DFT results

[LAK] BaSrZrTiO6 (space group F-43m, No. 216): cell volume per atom = 13.7 Å³/atom
[PET-OMAD-S (machine-learned potential)] BaPtZn3 (space group Cmc21, No. 36): cell volume per atom = 21.0 Å³/atom
[DFT-PBEsol] Mn2Fe3Co2 (space group C2/m): cell volume per atom = 10.8 Å³/atom
[PET-OMat-S (machine-learned potential)] CaCu2In (space group Pmma, No. 51): cell volume per atom = 19.5 Å³/atom
[HSE12s] Sc2CoSiGe (space group C2/m, No. 12): cell volume per atom = 16.2 Å³/atom
[DFT (r2SCAN)] YHOSe (space group P21/m, No. 11): cell volume per atom = 16.8 Å³/atom
[DFT (r2SCAN)] Sc4TaN5 (space group Immm, No. 71): cell volume per atom = 11.1 Å³/atom
[r2SCAN+D3(BJ)] Y2CBrCl (space group P1, No. 1): cell volume per atom = 22.8 Å³/atom
[hybrid DFT (HSE06)] Ni2AgSb4 (space group C2/m, No. 12) (remark: doubtful: it relaxed to a cell whose proportions differ from the given one's by over 8%): cell volume per atom = 22.1 Å³/atom
[PET-OMat-S (machine-learned potential)] Ta2VRu5 (space group Pbam, No. 55): cell volume per atom = 14.9 Å³/atom
[PET-OMAD-S (machine-learned potential)] Pd6MgIn (space group Cmmm, No. 65): cell volume per atom = 15.3 Å³/atom
[DFT-PBEsol] CaMgO4 (space group P21/c, No. 14): cell volume per atom = 11.0 Å³/atom